DFT results

Hf(OMe)4 adsorbed on Si(100)-(2×1), with one H on each dimer atom, non-dissociative adsorption, θ = 0.85 nm⁻² | ωB97M-V//r²SCAN+rVV10 (remark: not checked against measurements; counts from the monomer, though the vapour can be largely dimers) | E_ads (negative for stable adsorption): -0.58 eV
EtOH adsorbed on amorphous SiO2 with 4.1 Si-CH3 per nm², non-dissociative adsorption, θ = 0.69 nm⁻² | rev-vdW-DF2//r²SCAN+rVV10 (remark: not checked against measurements; one small patch, and a learned potential made the glass) | E_ads (negative for stable adsorption): -0.46 eV